{"formula": "orthorhombic CaMg14Mn", "sg": "Amm2", "case": "neutral magnesium-site vacancy (site 6 of 7), 32-atom cell", "xc": "DFT-LDA", "D(E) averaged from about 0.4 eV below to about 0.4 eV above EF [states/eV per atom]": 0.531, "DOS spin polarization near EF [%]": -20.21, "net spin magnetisation per cell [μ_B]": 7.268, "max. atomic spin moment ms [μ_B]": 3.847}